## Hf3Zr3ZnBi2 (P31m), neutral Bi-on-Zr antisite, 27-atom cell
r2SCAN results
density of states within about 0.4 eV of the Fermi energy: 0.619 states/eV per atom